CuAu-I AlAs₂Ga, zinc incorporated on the gallium sublattice, ordered phase of the alloy; HSE06; distance from the Zn atom to its nearest neighbour, As (charge 0): 2.44 Å; displacement of the Zn atom from the lattice site (charge 0): 0.01 Å; distance from the Zn atom to its nearest neighbour, As (charge -1): 2.46 Å; displacement of the Zn atom from the lattice site (charge -1): 0.01 Å
Si-rich hydrogenated amorphous silicon nitride (a-SiN:H, 13 at.% H, Si₅₂N₅₆H₁₆ supercell), reaction Si-Si + H2O → Si-OH + H-Si of one molecule with one Si-Si bond, for one 2.34 Å bond taken as typical, between an attacked Si with 3 N and 1 Si nearest neighbours and a leaving Si with 2 N and 2 Si at 98°, 118° and 121° to the bond; rev-vdW-DF2 on r²SCAN+rVV10 geometries (remark: barely checked against measurements; the glass is a bond-switching model; probably about 0.2 eV too low, to judge by coupled cluster on molecules; leaves out any barrier to the bond's final parting); transition-state energy (relative to the free gas and the empty glass): 1.66 eV; activation barrier (from the molecule's lowest state beside the bond): 0.95 eV
an isolated pair of neutral Ti and Cu atoms, lowest electronic state found, spin-unrestricted; scalar-relativistic r²SCAN; expectation value of S² (1.1 Å apart): 3.77; expectation value of S² (1.2 Å apart): 3.78; expectation value of S² (1.3 Å apart): 3.78; expectation value of S² (1.4 Å apart): 3.77; expectation value of S² (1.5 Å apart): 3.76; expectation value of S² (1.6 Å apart): 3.77
low-density amorphous InGaZnO₄ (5.53 g/cm³), O atom (bonded to 2 In, 1 Ga and 1 Zn; 3.93 Å from the defect) at an O vacancy holding one H (charge -1; as H on metal; the missing O was bonded to 2 In and 1 Zn; nearest metals Zn at 1.7 Å, In at 1.7 Å, In at 2.3 Å, Zn at 3.2 Å and In at 3.3 Å); LAK on r²SCAN geometries (remark: such values missed their lab check; a learned potential made the glass; metals trap two of the electrons, and in HSE06 such forms are almost never as stable as charge +1); quadrupole coupling C_Q of ¹⁷O: 1.33 MHz
gas-phase reaction In(OEt)3 + H2O → In(OH)(OEt)2 + EtOH; ωB97M-V//PBE0-D3(BJ) (remark: not checked against measurements; the saddle lies below the separated products; the reactants first form a complex; the barrier from the reactants' complex may be much higher); activation enthalpy at 298 K (one step, from separated reactants): -54.5 kJ/mol; Gibbs energy of activation at 298 K and 1 bar (one step, from separated reactants): -7 kJ/mol; Gibbs energy of activation at 500 K and 1 bar (one step, from separated reactants): 25 kJ/mol; Gibbs energy of activation at 700 K and 1 bar (one step, from separated reactants): 57 kJ/mol
H_i defect in amorphous In-Ga-Zn oxide, cation ratio In:Ga:Zn = 2:3:1, independent structural model 8 with 174 atoms; r²SCAN + transition-state theory (remark: a learned potential made the glass; the activation energy is too high, to judge by measurements); log10 of the defect's diffusivity in cm²/s (charge +1, at 100 °C): -17.7; log10 of the defect's diffusivity in cm²/s (charge +1, at 200 °C): -14.3; log10 of the defect's diffusivity in cm²/s (charge +1, at 300 °C): -12.2; log10 of the defect's diffusivity in cm²/s (charge +1, at 400 °C): -10.6
Hf-Pd-In compound Hf₂Pd₂In (P4/mbm), structure optimized with r2SCAN; HSE06 + Boltzmann transport with a constant mean free path (remark: the same calculation in r2SCAN missed its lab check; so anisotropic that a polycrystal's value can lie far from the mean); ordinary weak-field Hall coefficient at 295 K (negative if electron-like) (field along a): 0.754 ×10⁻¹⁰ m³/C; ordinary weak-field Hall coefficient at 295 K (negative if electron-like) (field along c): 7.16 ×10⁻¹⁰ m³/C; ordinary weak-field Hall coefficient at 295 K (negative if electron-like) (averaged over directions): 2.89 ×10⁻¹⁰ m³/C
amorphous Si3N4 with 4.3 NH2 and 4.3 NH per nm², reaction N-H* + IMe → N* and (IMe·H)* (IMe = 1,3-dimethylimidazol-2-ylidene), 1.16 nm² cell; r²SCAN+rVV10 (remark: one patch of a glass that a learned potential made; the slab has a lower form); Bader charge of the reacting N atom at the transition state: -2.19 e; Bader charge of the reacting H atom at the transition state: 0.41 e; Bader charge of the reacting C atom at the transition state: 0.87 e
2H-WS2 (P63/mmc) with Ta on 4.17% of the W sites (7.7×10²⁰ cm⁻³), bulk layered crystal, periodic array of neutral dopants, at the undoped r2SCAN+rVV10 lattice, no spin-orbit coupling; HSE06 on r²SCAN+rVV10 geometries (remark: not checked against measurements); Fermi level below the valence band edge (undoped host with as many holes in rigid bands): 0.454 eV; density of states at the Fermi level (undoped host with as many holes in rigid bands): 2.9e+21 per eV per cm³
SrTiO₃ (amorphous), reaction Ti-O + H2O → Ti-OH + H-O of one molecule with one Ti-O bond, for one 1.83 Å bond taken as typical, with O (coordinated to 2 Ti and 2 Sr, at 90°, 94° and 129° to the bond) displaced from the attacked Ti (5-fold coordinated by O); PBE0-D3(BJ) on r²SCAN+rVV10 geometries (remark: a learned potential made the glass; the attacked bond doesn't fully break); theoretical gap of the cell at Γ (at the transition state): 5.42 eV; theoretical gap of the cell at Γ (in the product): 5.48 eV
gas-phase reaction TaCl2(NH2)3 → TaCl2(NH2)2 + NH2; a collision-limit estimate on CCSD(T)//PBE0-D3(BJ) (remark: not checked against measurements); log10 of an upper bound on the high-pressure rate constant in s⁻¹ (200 °C): -19.9; log10 of an upper bound on the high-pressure rate constant in s⁻¹ (300 °C): -13.1; log10 of an upper bound on the high-pressure rate constant in s⁻¹ (400 °C): -8.4
the gas-phase reaction HfCp2Cl2 + Si(OH)2(OSiH3)2 → Hf(OSi(OH)(OSiH3)2)CpCl2 + CpH, second reactant: a molecular model of a geminal silanol; surface modeled: silica; transition-state theory with Eckart tunneling on ωB97M-V//ωB97X-D3(BJ) (remark: not checked against measurements); log10 of the rate constant in cm³ molecule⁻¹ s⁻¹ (100 °C, high-pressure limit): -23.1; log10 of the rate constant in cm³ molecule⁻¹ s⁻¹ (200 °C, high-pressure limit): -22.0; log10 of the rate constant in cm³ molecule⁻¹ s⁻¹ (300 °C, high-pressure limit): -21.2; log10 of the rate constant in cm³ molecule⁻¹ s⁻¹ (400 °C, high-pressure limit): -20.7
Si–Cl bond-breaking reaction of SiCl₃-Cl with water in the aqueous phase, 3 additional explicit water molecules, pure water, associative mechanism; DLPNO-CCSD(T)/CBS//B3LYP-D4 plus ωB97M-V/SMD solvation (remark: this method missed its lab check); Gibbs energy of the product complex relative to the separated reactants (25 °C): -21.0 kJ/mol
sulfur–bismuth neutral-atom pair in isolation, lowest-lying state found, measured from the free-atom dissociation limit; scalar-relativistic Hartree-Fock (remark: not checked against measurements); interaction energy (0.7 Å apart): 668.6 eV; interaction energy (0.8 Å apart): 409.6 eV; interaction energy (0.9 Å apart): 258.7 eV
romarchite (stannous oxide), hydrogen interstitial next to a hydrogen interstitial, q = +2; r²SCAN; Bader charge of O (one atom 2.9 Å from the defect's centre): -1.31 e; Bader charge of Sn (one atom 3.0 Å from the defect's centre): 1.26 e; Bader charge of O (one atom 3.1 Å from the defect's centre): -1.31 e; Bader charge of O (one atom 3.4 Å from the defect's centre): -1.31 e; Bader charge of O (one atom 3.6 Å from the defect's centre): -1.31 e; Bader charge of Sn (one atom 4.0 Å from the defect's centre): 1.35 e
protolytic elimination of CH₄ from AlH(CH₃)₂ + HCl to form AlH(CH₃)Cl in the gas phase; ωB97X-D3(BJ); Al-Cl distance (new bond in the first product): 2.10 Å; Al-Cl Mayer bond order (new bond in the first product): 1.16; Hirshfeld charge on the Al in the first product: 0.55 e; H-C distance (new bond in the second product): 1.10 Å; H-C Mayer bond order (new bond in the second product): 1.00